First-principles data

r2SCAN run on PbAlRe (I4mm) finished: ρ_calc = 13.21 g/cc, average nearest-neighbor distance = 2.700 Å, lattice parameter a = 3.401 Å, lattice parameter c = 9.136 Å, average Pb-site bond length (10 nearest neighbors) = 2.937 Å
r2SCAN run on Mg2SeTe (P4/mmm) finished: ρ_calc = 4.515 g/cc, average nearest-neighbor distance = 2.855 Å, lattice parameter a = 4.054 Å, lattice parameter c = 5.710 Å, shortest Mg–X distance (X any atom) = 2.855 Å
r2SCAN run on SnGa2Ni2 (P-3m1) finished: ρ_calc = 8.220 g/cc, average nearest-neighbor distance = 2.412 Å, lattice parameter a = 4.233 Å, lattice parameter c = 4.888 Å, average Ni-site bond length (7 nearest neighbors) = 2.552 Å
r2SCAN run on Zn4Cd2S2TeSe3 (C2) finished: ρ_calc = 5.171 g/cc, average nearest-neighbor distance = 2.463 Å, lattice parameter a = 5.791 Å, unit-cell edge length b = 17.53 Å, lattice parameter c = 5.789 Å, lattice parameter β (conventional cell) = 90.41 °
r2SCAN run on Ga2Sr3Se6 (I4/mmm) finished: ρ_calc = 4.793 g/cc, average nearest-neighbor distance = 2.645 Å, lattice parameter a = 4.899 Å, lattice parameter c = 25.30 Å, average first-shell bond length around the Se site = 2.519 Å
r2SCAN run on SnCu2SiS4 (I-42m) finished: ρ_calc = 4.174 g/cc, average nearest-neighbor distance = 2.271 Å, lattice parameter a = 5.922 Å, average Sn-site bond length (4 nearest neighbors) = 2.810 Å
r2SCAN run on Li3AgCl4 (I-42m) finished: ρ_calc = 2.572 g/cc, average nearest-neighbor distance = 2.392 Å, lattice parameter a = 5.621 Å, lattice parameter c = 11.05 Å, average Cl-site bond length (4 nearest neighbors) = 2.424 Å
r2SCAN run on PtIr (P4/mmm) finished: ρ_calc = 21.82 g/cc, average nearest-neighbor distance = 2.746 Å, lattice parameter a = 2.764 Å, lattice parameter c = 3.860 Å, average Pt-site bond length (12 nearest neighbors) = 2.752 Å
r2SCAN run on AgScSeTe (R-3m) finished: ρ_calc = 6.003 g/cc, average nearest-neighbor distance = 2.763 Å, lattice parameter a = 4.432 Å, lattice parameter c = 35.06 Å, average Sc-site bond length (7 nearest neighbors) = 2.920 Å
r2SCAN run on PtSi2 (Pnnm) finished: ρ_calc = 8.703 g/cc, average nearest-neighbor distance = 2.392 Å, lattice parameter a = 5.623 Å, unit-cell edge length b = 6.049 Å, lattice parameter c = 2.819 Å, mean Si–neighbor distance (4 nearest neighbors) = 2.442 Å
r2SCAN run on CaSe2 (C2/c) finished: ρ_calc = 4.232 g/cc, average nearest-neighbor distance = 2.634 Å, lattice parameter a = 9.397 Å, unit-cell edge length b = 4.553 Å, lattice parameter c = 8.451 Å, lattice parameter β (conventional cell) = 120.7 °
r2SCAN run on CdLiKO2 (P3m1) finished: ρ_calc = 4.363 g/cc, average nearest-neighbor distance = 2.233 Å, lattice parameter a = 3.487 Å, lattice parameter c = 6.883 Å, average K-site bond length (9 nearest neighbors) = 2.819 Å
r2SCAN run on ordered Zn0.25Hg0.75S (P-43m) finished: ρ_calc = 6.790 g/cc, average nearest-neighbor distance = 2.431 Å, lattice parameter a = 5.794 Å, mean Zn–neighbor distance (4 nearest neighbors) = 2.350 Å, mean Hg–neighbor distance (4 nearest neighbors) = 2.566 Å
r2SCAN run on Ni3In2Ge (P6/mmm) finished: ρ_calc = 8.251 g/cc, average nearest-neighbor distance = 2.548 Å, lattice parameter a = 4.984 Å, lattice parameter c = 4.475 Å, average Ge-site bond length (6 nearest neighbors) = 2.492 Å
PBEsol run on GeIrF6 (R-3) finished: ρ_calc = 5.742 g/cc, average nearest-neighbor distance = 1.982 Å, lattice parameter c = 14.21 Å
r2SCAN run on Cd3Hg2Te5 (I-4m2) finished: ρ_calc = 6.465 g/cc, average nearest-neighbor distance = 2.840 Å, lattice parameter a = 4.648 Å, lattice parameter c = 32.73 Å, average Hg-site bond length (4 nearest neighbors) = 2.847 Å